According to PBEsol+D3, the (001) surface of SnO2 in Pnma (11.3 Å film) (remark: doubtful: it includes the strain energy of another functional's geometry) has a surface formation energy of 0.9 J m-2.

At the r²SCAN+rVV10 level, the (11-20) surface of Hf2PdNi3Al2 in P3m1 (8.2 Å film) shows a surface formation energy of 2.4 J m-2.

According to BLYP, the (11-20) surface of PdS in P63/mmc (7.2 Å film) (remark: doubtful: it includes the strain energy of another functional's geometry) has a surface formation energy of 0.2 J m-2.

At the DFT (r2SCAN) level, a (100) slab of SrPt₂ZnGe in I-4m2 (t_film = 10.8 Å) shows a surface formation energy of 1.0 J m-2.

According to MACE-MPA-0 (machine-learned potential), a (010) slab of PbSnS₂ in C2/m (t_film = 4.1 Å) has a surface formation energy of 0.1 J m-2.

According to DFT (LDA), a (111) slab of CrRh₃ in Pm-3m (t_film = 4.3 Å) (remark: doubtful: it includes the strain energy of another functional's geometry) has a surface formation energy of 2.7 J m-2.

At the hybrid DFT (HSE06) level, a (10-10) slab of LaScNiP₂ in P6₃mc (t_film = 13.8 Å) (remark: doubtful: it includes the strain energy of another functional's geometry) shows a surface formation energy of 1.9 J m-2.

According to DFT (LDA), the (110) surface of Mg3Zn2Sn in P4/mmm (4.7 Å film) (remark: doubtful: it includes the strain energy of another functional's geometry) has a surface formation energy of 0.7 J m-2.

According to hybrid DFT (HSE06), a (101) slab of Ti₅Rh₄Pt in P4/mmm (t_film = 11.4 Å) (remark: doubtful: it includes the strain energy of another functional's geometry) has a surface formation energy of 2.1 J m-2.

According to hybrid DFT (HSE06), a (010) slab of TiAg₂Cu₃Al₄ in Cm (t_film = 6.2 Å) (remark: doubtful: it includes the strain energy of another functional's geometry) has a surface formation energy of 1.1 J m-2.

At the r²SCAN+SOC level, a (11-20) slab of MgHf₂C in R-3m (t_film = 4.9 Å) (remark: doubtful: it includes the strain energy of another functional's geometry) shows a surface formation energy of 2.2 J m-2.

According to DFT-PBEsol, the (110) surface of Ti3Ta2Ru4Co in P4mm (4.3 Å film) has a surface formation energy of 2.4 J m-2.

At the DFT-PBEsol level, a (001) slab of KHSe₃ in P-1 (t_film = 6.3 Å) shows a surface formation energy of 0.2 J m-2.

At the OFR2 level, a (110) slab of Sc₄OsCl₄ in C2/c (t_film = 15.9 Å) (remark: doubtful: it includes the strain energy of another functional's geometry) shows a surface formation energy of 0.2 J m-2.

At the r²SCAN+rVV10 level, a (10-10) slab of ZrCoC in P-62m (t_film = 20.6 Å) shows a surface formation energy of 2.6 J m-2.

According to DFT (r2SCAN), a (100) slab of Sr₂Cu₂ZnO₂Se₂ in I4/mmm (t_film = 4.0 Å) has a surface formation energy of 0.8 J m-2.